Compound, Theory, Remark, Bi-Br bond length to the leaving ligand in the reactant [angstrom], Total Wiberg-Mayer bond order to the dissociating ligand, Relaxed force constant of the bond that breaks [N/m], q_Bader(leaving ligand) in the reactant [e], Electronic dissociation energy with fragments kept at their geometries in the reactant [kJ mol⁻¹]
gas-phase reaction BiBr → Bi + Br, PBE0-D3(BJ), spin-orbit coupling is treated only roughly, 2.574, 1.05, 176, -0.47, 269